{"compound": "aqueous-phase scission of the silicon–oxygen bond in SiF3-OSiH3 (a molecular model for SiO2) by NH3", "system": "3 added explicit waters, c(etchant) = 1 mol/L, along the associative path", "method": "ωB97M-V/SMD//B3LYP-D4", "remark": "this method missed its lab check; no saddle was found, so a constrained structure stands in for it", "relative Gibbs energy of TS1 (Si-O formation, 25 °C, separated reactants taken as zero) [kJ/mol]": 32.6}